{"compound": "RuSi", "space_group": "No. 221", "system": "in tension along [221], other stresses relaxed", "method": "r²SCAN", "remark": "past the first instability in r2SCAN", "separation of the ruthenium–silicon neighbours most extended by the load at 7.5% applied tensile strain [angstrom]": 2.710, "separation of the ruthenium–silicon neighbours most extended by the load at 10% applied tensile strain [angstrom]": 2.775, "separation of the ruthenium–silicon neighbours most extended by the load at 12.5% applied tensile strain [angstrom]": 2.841, "separation of the ruthenium–silicon neighbours most extended by the load at 15% applied tensile strain [angstrom]": 2.908, "separation of the ruthenium–silicon neighbours most extended by the load at 17.5% applied tensile strain [angstrom]": 2.975, "separation of the ruthenium–silicon neighbours most extended by the load at 20% applied tensile strain [angstrom]": 3.043}